First-principles data

With DFT (r2SCAN), we obtain for Ta5Re2Pt2 (001) (space group I4/mmm, #139) a specific surface energy of 2.11 J/m2.
Calculations on Li3Ga2N3 (10-10) (space group P6_3mc, #186) with DFT (r2SCAN) yield a specific surface energy of 1.01 J/m2.
With DFT (r2SCAN), we obtain for Ti3Mo2Tc2 (061) (space group Cmcm, #63) a specific surface energy of 2.77 J/m2.
With DFT (r2SCAN), we obtain for the (11-20) surface of Hf3IrPtCuInSnSb (space group P3m1) a specific surface energy of 1.89 J/m2.
Calculations on ordered Mg0.4Cd0.2Zn0.4S (001) (space group I-4m2, #119) with DFT (r2SCAN) yield a specific surface energy of 0.71 J/m2.
With DFT (r2SCAN), we obtain for ordered AlSb0.5P0.5 (112) (space group I-42d, #122) a specific surface energy of 0.95 J/m2.
Calculations on the (111) surface of TiVB3 (space group Cmcm) with DFT (r2SCAN) yield a specific surface energy of 3.36 J/m2.
With r2SCAN+rVV10, we obtain for Th2CAs (100) (space group Fd-3m, #227) a specific surface energy of 1.08 J/m2.
With DFT (r2SCAN), we obtain for Ru5ZnAl7 (001) (space group P4/nmm, #129) a specific surface energy of 0.93 J/m2.
Calculations on Fe6Ga (0001) (space group R-3m, #166) with DFT (r2SCAN) yield a specific surface energy of 2.24 J/m2.
With r2SCAN+U+rVV10, we obtain for the (011) surface of CuCrO4 (copper(II) chromate) (space group Cmcm, #63) a specific surface energy of 0.73 J/m2.
With r2SCAN+rVV10, we obtain for the (001) surface of BaLaNiPd (space group Pmmn) (no spin) a specific surface energy of 0.32 J/m2.
Calculations on Pd4Si (110) (space group Cmmm, #65) with DFT (r2SCAN) yield a specific surface energy of 1.47 J/m2.
Calculations on AgAlSnSe4 (013) (space group Imma, #74) with DFT (r2SCAN) (remark: perhaps lowered by a distortion) yield a specific surface energy of 0.38 J/m2.
With DFT (r2SCAN), we obtain for SrCaCu2Al (013) (space group Imm2, #44) a specific surface energy of 0.76 J/m2.
Calculations on β-gallium(III) selenide (010) with DFT (r2SCAN) yield a specific surface energy of 0.38 J/m2.
Calculations on Sr2CoTaO6 (311) (space group Fm-3m, #225) (no spin) with DFT (r2SCAN) yield a specific surface energy of 1.61 J/m2.
Calculations on the (11-1) surface of AgVWO6 (space group P-1) with DFT (r2SCAN) yield a specific surface energy of 0.52 J/m2.
Calculations on the (100) surface of Sr2IrVO6 (space group I4/m) with r2SCAN+U yield a specific surface energy of 1.28 J/m2.
Calculations on Nb3Co2NiSi3 (111) (space group Pnma, #62) with DFT (r2SCAN) yield a specific surface energy of 2.75 J/m2.
With DFT (r2SCAN), we obtain for Ni4Pd2In2N (100) (space group I4/mmm, #139) (no spin) a specific surface energy of 1.37 J/m2.
With DFT (r2SCAN), we obtain for Ca13Pb2Ti15Tc2O48 (001) (space group P1, #1) (remark: may be polar) a specific surface energy of 1.05 J/m2.
Calculations on CuBS2 (102) (space group P2_1/c, #14) with r2SCAN+rVV10 yield a specific surface energy of 0.35 J/m2.
Calculations on CuHg2Cd8MoTe8Se4 (001) (space group Cm, #8) with r2SCAN+rVV10 yield a specific surface energy of 0.37 J/m2.
With DFT (r2SCAN), we obtain for the (110) surface of Ba2PbO2(SO4) (space group Cmc2_1, #36) a specific surface energy of 0.36 J/m2.
With r2SCAN+rVV10, we obtain for KWO3 (11-22) (space group P6_3/mmc, #194) a specific surface energy of 1.14 J/m2.
With DFT (r2SCAN), we obtain for the (10-12) surface of Ti3Ga2N2 (space group P-3m1) a specific surface energy of 1.30 J/m2.
With DFT (r2SCAN), we obtain for the (100) surface of Sc2Ge2O7 (space group Fd-3m) a specific surface energy of 2.12 J/m2.
With r2SCAN+rVV10, we obtain for CsGaC9Te2 (001) (space group Fmmm, #69) a specific surface energy of 0.13 J/m2.
Calculations on Ca11Al14O32 (20-1) (space group C2, #5) with DFT (r2SCAN) (remark: may be polar) yield a specific surface energy of 1.30 J/m2.
With DFT (r2SCAN), we obtain for Mo2Tc2C3 (10-10) (space group P6_3/mmc, #194) a specific surface energy of 3.28 J/m2.
Calculations on the (101) surface of CoS2 (cobalt disulfide) (space group P4_2/nmc, #137) with r2SCAN+rVV10 (remark: perhaps lowered by a distortion) yield a specific surface energy of 0.11 J/m2.